DFT results

compound & symmetry & method & Drude plasma frequency [eV] & Fermi-surface rms average of v$_{F}$ [×10⁵ m/s] & ρ·λ [×10⁻¹⁶ Ω m²] & smallest principal plasma frequency [eV] & maximum Drude plasma frequency [eV] & resistivity–mean free path product along the best axis [×10⁻¹⁶ Ω m²] \\
\hline
Sc$_{8}$FeGa$_{3}$ & #186 & DFT-r2SCAN & 1.11 & 1.15 & 50.5 & 0.97 & 1.35 & 35.8 \\